Computed values

formula, symmetry, case, functional, "distance from the Li atom to its nearest neighbour, Se (charge +1) [Å]"
cristobalite-like GeSe₂, "I4̄2d, tetragonal", Li interstitial, r2SCAN+rVV10, 2.56